Calculated properties

An O atom (neighbours In at 2.05 Å (which has 5 O), In at 2.06 Å (5 O), In at 2.10 Å (6 O)) in amorphous oxide of In and Ga in the atomic ratio 3:1 (quenched, defect-free, sample ID 7, 1 eV broadening applied, energy calibrant: measured ZnO peak) was studied in r2SCAN with half a core hole (remark: such values missed their lab check; a learned potential made the glass), where its onset energy of the oxygen K-edge NEXAFS spectrum at the 0.25 Mb level equals 531.05 eV, its centroid energy of the O K-edge absorption spectrum between 528 and 548 eV equals 538.55 eV, its oxygen K-edge absorption peak energy (1st of 3 peaks) equals 533.2 eV, its O K-edge absorption peak energy (2nd of 3 peaks) equals 540.7 eV and its O K-edge XANES peak position (peak 3 of 3) equals 545.1 eV.
Within r2SCAN with half a core hole, an O atom (neighbours Ga at 1.83 Å (which has 4 O), Zn at 1.84 Å (4 O), Zn at 1.94 Å (5 O)) in amorphous oxide of Ga and Zn in the atomic ratio 1:2 (quenched, defect-free, sample ID 3, 1 eV broadening applied, energy calibrant: measured ZnO peak) (remark: such values missed their lab check; a learned potential made the glass) is found to have an onset energy of the oxygen K-edge NEXAFS spectrum at the 0.25 Mb level of 531.95 eV, a centroid energy of the O K-edge absorption spectrum between 528 and 548 eV of 539.16 eV, an oxygen K-edge absorption peak energy (1st of 2 peaks) of 537.2 eV and an O K-edge absorption peak energy (2nd of 2 peaks) of 542.0 eV.
Within r2SCAN with a full core hole, an O atom (neighbours Zn at 1.92 Å (which has 4 O), In at 2.04 Å (4 O), In at 2.07 Å (5 O)) in amorphous oxide of In and Zn in the atomic ratio 5:1 (quenched, defect-free, sample ID 4, 1 eV broadening applied, energy calibrant: measured ZnO peak) (remark: such values missed their lab check; a learned potential made the glass) is found to have an onset energy of the oxygen K-edge NEXAFS spectrum at the 0.25 Mb level of 531.46 eV, a centroid energy of the O K-edge absorption spectrum between 528 and 548 eV of 538.65 eV, an oxygen K-edge absorption peak energy (1st of 4 peaks) of 533.2 eV, an O K-edge absorption peak energy (2nd of 4 peaks) of 537.9 eV, an O K-edge XANES peak position (peak 3 of 4) of 543.4 eV and an O K-edge XANES peak energy (peak 4 of 4) of 546.6 eV.
Within r2SCAN with half a core hole, an O atom (neighbours Ga at 1.85 Å (which has 4 O), Zn at 2.11 Å (5 O), In at 2.13 Å (6 O), In at 2.24 Å (6 O)) in In-Ga-Zn oxide (amorphous, 2:3:1 metal atomic ratio) (quenched, defect-free, sample ID 3, 1 eV broadening applied, energy calibrant: measured ZnO peak) (remark: such values missed their lab check; a learned potential made the glass) is found to have an onset energy of the oxygen K-edge NEXAFS spectrum at the 0.25 Mb level of 532.38 eV, a centroid energy of the O K-edge absorption spectrum between 528 and 548 eV of 539.04 eV, an oxygen K-edge absorption peak energy (1st of 3 peaks) of 535.1 eV, an O K-edge absorption peak energy (2nd of 3 peaks) of 540.2 eV and an O K-edge XANES peak position (peak 3 of 3) of 545.3 eV.
Within r2SCAN with a full core hole, an O atom (neighbours Ga at 1.89 Å (which has 4 O), Ga at 1.95 Å (5 O), In at 2.11 Å (6 O)) in amorphous In-Ga oxide (In:Ga = 2:1) (defect-free, quenched sample 8, 1 eV broadening, energy scale calibrated to ZnO's measured peak) (remark: such values missed their lab check; a learned potential made the glass) is found to have an onset energy of the oxygen K-edge NEXAFS spectrum at the 0.25 Mb level of 532.86 eV, a centroid energy of the O K-edge absorption spectrum between 528 and 548 eV of 538.50 eV, an oxygen K-edge absorption peak energy (1st of 2 peaks) of 535.1 eV and an O K-edge absorption peak energy (2nd of 2 peaks) of 546.3 eV.
An O atom (neighbours In at 2.16 Å (which has 6 O), In at 2.17 Å (6 O), In at 2.19 Å (5 O), In at 2.20 Å (5 O); 2.98 Å from the defect) at an O vacancy (charge +2; the missing O was bonded to 2 In and 2 Zn; nearest metals In at 2.3 Å, In at 2.6 Å, Zn at 2.7 Å, Zn at 3.0 Å and Zn at 3.1 Å) in In-Ga-Zn oxide (amorphous, 2:1:3 metal atomic ratio) (broadening = 1 eV, energy calibrated to expt. ZnO peak) was studied in r2SCAN with a full core hole (remark: such values missed their lab check; a learned potential made the glass), where its onset energy of the oxygen K-edge NEXAFS spectrum at the 0.25 Mb level equals 531.60 eV, its centroid energy of the O K-edge absorption spectrum between 528 and 548 eV equals 538.12 eV, its oxygen K-edge absorption peak energy (1st of 3 peaks) equals 533.0 eV, its O K-edge absorption peak energy (2nd of 3 peaks) equals 538.1 eV and its O K-edge XANES peak position (peak 3 of 3) equals 540.4 eV.
Within LAK with a full core hole on r2SCAN geometries, an O atom (neighbours Ga at 1.81 Å (which has 4 O), Zn at 1.87 Å (3 O), In at 2.08 Å (5 O); 2.71 Å from the defect) at an O vacancy (charge 0; the missing O was bonded to 1 In, 1 Ga and 1 Zn; nearest metals Ga at 1.7 Å, In at 1.8 Å, Zn at 1.9 Å, Ga at 3.7 Å and In at 4.0 Å) in In-Ga-Zn oxide (amorphous, 1:2:1 metal atomic ratio) (broadening = 1 eV, energy calibrated to expt. ZnO peak) (remark: such values missed their lab check; a learned potential made the glass) is found to have an onset energy of the oxygen K-edge NEXAFS spectrum at the 0.25 Mb level of 531.99 eV, a centroid energy of the O K-edge absorption spectrum between 528 and 548 eV of 538.80 eV, an oxygen K-edge absorption peak energy (1st of 4 peaks) of 533.4 eV, an O K-edge absorption peak energy (2nd of 4 peaks) of 536.3 eV, an O K-edge XANES peak position (peak 3 of 4) of 539.0 eV and an O K-edge XANES peak energy (peak 4 of 4) of 543.9 eV.
Within r2SCAN with a full core hole, the mean spectrum of 8 random O atoms in amorphous Ga-Zn oxide (Ga:Zn = 5:1) (defect-free, quenched sample 4, 1 eV broadening, energy scale calibrated to ZnO's measured peak) (remark: such values missed their lab check; a learned potential made the glass) is found to have an onset energy of the oxygen K-edge NEXAFS spectrum at the 0.25 Mb level of 532.77 eV, a centroid energy of the O K-edge absorption spectrum between 528 and 548 eV of 538.87 eV and an energy of the sole O K-edge XANES peak of 534.9 eV.
Within r2SCAN with a full core hole, an O atom (neighbours Ga at 1.92 Å (which has 5 O), Zn at 1.97 Å (5 O), Zn at 1.98 Å (4 O), Zn at 2.08 Å (4 O)) in amorphous In-Ga-Zn oxide (In:Ga:Zn = 1:3:6) (defect-free, quenched sample 5, 1 eV broadening, energy scale calibrated to ZnO's measured peak) (remark: such values missed their lab check; a learned potential made the glass) is found to have an onset energy of the oxygen K-edge NEXAFS spectrum at the 0.25 Mb level of 532.41 eV, a centroid energy of the O K-edge absorption spectrum between 528 and 548 eV of 538.70 eV, an oxygen K-edge absorption peak energy (1st of 3 peaks) of 534.4 eV, an O K-edge absorption peak energy (2nd of 3 peaks) of 538.2 eV and an O K-edge XANES peak position (peak 3 of 3) of 540.5 eV.
Within r2SCAN with a full core hole, an O atom (neighbours In at 2.14 Å (which has 5 O), In at 2.32 Å (6 O), In at 2.34 Å (6 O), In at 2.41 Å (6 O)) in In-Ga-Zn oxide (amorphous, 3:1:1 metal atomic ratio) (quenched, defect-free, sample ID 6, 1 eV broadening applied, energy calibrant: measured ZnO peak) (remark: such values missed their lab check; a learned potential made the glass) is found to have an onset energy of the oxygen K-edge NEXAFS spectrum at the 0.25 Mb level of 530.89 eV, a centroid energy of the O K-edge absorption spectrum between 528 and 548 eV of 537.84 eV, an oxygen K-edge absorption peak energy (1st of 2 peaks) of 533.5 eV and an O K-edge absorption peak energy (2nd of 2 peaks) of 538.6 eV.
Within LAK with a full core hole on r2SCAN geometries, an O atom (of a hydroxyl; neighbours Zn at 2.00 Å (which has 5 O), Zn at 2.00 Å (4 O), Zn at 2.02 Å (4 O); H at 1.022 Å; 1.02 Å from the defect) at interstitial H (charge +1; as a hydroxyl; nearest metals Zn at 2.4 Å, Zn at 2.4 Å, Zn at 2.4 Å, Zn at 2.5 Å and Zn at 2.5 Å) in amorphous oxide of In and Zn in the atomic ratio 1:5 (broadening = 1 eV, energy calibrated to expt. ZnO peak) (remark: such values missed their lab check; a learned potential made the glass) is found to have an onset energy of the oxygen K-edge NEXAFS spectrum at the 0.25 Mb level of 533.78 eV, a centroid energy of the O K-edge absorption spectrum between 528 and 548 eV of 539.84 eV and an energy of the sole O K-edge XANES peak of 540.0 eV.
An O atom (neighbours Ga at 1.86 Å (which has 5 O), In at 2.10 Å (6 O), In at 2.12 Å (6 O)) in amorphous In-Ga-Zn oxide (In:Ga:Zn = 3:2:1) (defect-free, quenched sample 7, 1 eV broadening, energy scale calibrated to ZnO's measured peak) was studied in LAK with a full core hole on r2SCAN geometries (remark: such values missed their lab check; a learned potential made the glass), where its onset energy of the oxygen K-edge NEXAFS spectrum at the 0.25 Mb level equals 531.96 eV, its centroid energy of the O K-edge absorption spectrum between 528 and 548 eV equals 538.61 eV, its oxygen K-edge absorption peak energy (1st of 2 peaks) equals 534.7 eV and its O K-edge absorption peak energy (2nd of 2 peaks) equals 540.1 eV.
Within r2SCAN with half a core hole, an O atom (neighbours Zn at 2.02 Å (which has 4 O), Zn at 2.03 Å (4 O), In at 2.20 Å (5 O), In at 2.24 Å (6 O)) in amorphous In-Zn oxide (In:Zn = 1:3) (defect-free, quenched sample 6, 1 eV broadening, energy scale calibrated to ZnO's measured peak) (remark: such values missed their lab check; a learned potential made the glass) is found to have an onset energy of the oxygen K-edge NEXAFS spectrum at the 0.25 Mb level of 531.27 eV, a centroid energy of the O K-edge absorption spectrum between 528 and 548 eV of 538.43 eV, an oxygen K-edge absorption peak energy (1st of 4 peaks) of 533.3 eV, an O K-edge absorption peak energy (2nd of 4 peaks) of 536.1 eV, an O K-edge XANES peak position (peak 3 of 4) of 539.0 eV and an O K-edge XANES peak energy (peak 4 of 4) of 544.4 eV.
Within LAK with a full core hole on r2SCAN geometries, an O atom (neighbours In at 2.11 Å (which has 6 O), In at 2.14 Å (5 O), In at 2.15 Å (6 O), In at 2.25 Å (6 O)) in amorphous In2O3 (defect-free, quenched sample 6, 1 eV broadening, energy scale calibrated to ZnO's measured peak) (remark: such values missed their lab check; a learned potential made the glass) is found to have an onset energy of the oxygen K-edge NEXAFS spectrum at the 0.25 Mb level of 532.05 eV, a centroid energy of the O K-edge absorption spectrum between 528 and 548 eV of 538.18 eV, an oxygen K-edge absorption peak energy (1st of 2 peaks) of 534.2 eV and an O K-edge absorption peak energy (2nd of 2 peaks) of 538.5 eV.
Within LAK with a full core hole on r2SCAN geometries, an O atom (neighbours Ga at 1.85 Å (which has 4 O), Zn at 1.95 Å (4 O), In at 2.01 Å (5 O)) in low-density a-InGaZnO4 (ρ = 5.24 g/cm³) (quenched, defect-free, sample ID 6, 1 eV broadening applied, energy calibrant: measured ZnO peak) (remark: such values missed their lab check; a learned potential made the glass) is found to have an onset energy of the oxygen K-edge NEXAFS spectrum at the 0.25 Mb level of 531.78 eV, a centroid energy of the O K-edge absorption spectrum between 528 and 548 eV of 538.50 eV, an oxygen K-edge absorption peak energy (1st of 3 peaks) of 534.4 eV, an O K-edge absorption peak energy (2nd of 3 peaks) of 537.0 eV and an O K-edge XANES peak position (peak 3 of 3) of 543.1 eV.
Within r2SCAN with a full core hole, an O atom (neighbours In at 2.09 Å (which has 6 O), Zn at 2.15 Å (5 O), In at 2.21 Å (6 O), In at 2.29 Å (6 O)) in In-Ga-Zn oxide (amorphous, 3:1:2 metal atomic ratio) (quenched, defect-free, sample ID 7, 1 eV broadening applied, energy calibrant: measured ZnO peak) (remark: such values missed their lab check; a learned potential made the glass) is found to have an onset energy of the oxygen K-edge NEXAFS spectrum at the 0.25 Mb level of 531.42 eV, a centroid energy of the O K-edge absorption spectrum between 528 and 548 eV of 538.22 eV, an oxygen K-edge absorption peak energy (1st of 2 peaks) of 533.6 eV and an O K-edge absorption peak energy (2nd of 2 peaks) of 537.8 eV.